Computed values

## bilayer of GaSe-type Ga2SeTe (Te-Ga-Ga-Se from the bottom) on GaSe-type Ga2SeTe (Se-Ga-Ga-Te from the bottom) midway between AbbA BccB and AbbA CaaC stacking, stacking listed bottom to top, anions in uppercase
HSE06-D3(BJ) on r2SCAN+rVV10 geometries results
remark: not checked against measurements; sensitive to the layer spacing, which this method didn't relax
sliding energy measured from the AbbA BccB registry: 28.68 meV per unit cell

## AbbA AbbA-stacked parallel bilayer GaS, under +4% biaxial strain, stacking listed bottom to top, anions in uppercase
HSE06-D3(BJ) on r2SCAN+rVV10 geometries results
remark: not checked against measurements; sensitive to the layer spacing, which this method didn't relax
sliding energy measured from the AbbA BccB registry: 105.48 meV per unit cell

## parallel bilayer of GaSe-type AlS in AbbA AbbA stacking, stacking listed bottom to top, anions in uppercase
HSE06-D3(BJ) on r2SCAN+rVV10 geometries results
remark: not checked against measurements; sensitive to the layer spacing, which this method didn't relax
sliding energy measured from the AbbA BccB registry: 78.29 meV per unit cell